ZnCr2SnO6 (space group #146), neutral antisite Cr on the Sn sublattice, 40-atom cell | DFT (LDA) (remark: doubtful) | calculated maximum gap around the Fermi energy: 0.704 eV
IrNi2Sb6(10-10) (space group #162), 11.5 Å film | DFT-r2SCAN | calculated VBM–CBM gap: 0.00 eV
K2NaInAs2 (space group #15), neutral interstitial Na, 24-atom cell, from the pure elements | MS1 (remark: doubtful: it includes the strain energy of another functional's geometry) | defect formation energy: 1.26 eV
Ga3AlN2As2 (space group Cm), neutral Al interstitial, 32-atom cell | HISS | N(E) within ~0.4 eV of E_F: 0.084 states/eV per atom
RhTeCl, neutral antisite Cl on the Te sublattice in a sheet, 36-atom cell | HISS | calculated energy gap between occupied and unoccupied states: 1.304 eV | total spin moment per cell: 1 Bohr magnetons | highest spin moment of any atom: 0.818 Bohr magnetons
YHBrI, atomically thin sheet | r2SCAN+rVV10 (remark: doubtful) | ionization potential: 6.40 eV
Pb5STe4(110) (space group #12), 8.5 Å film | PET-MAD-S 1.6 (machine-learned potential) | surface energy: 0.33 J m⁻²
Sr2NF, (001) film, about 13 Å thick, with Br for the outermost F | HISS+SOC | calculated VBM–CBM gap: 2.51 eV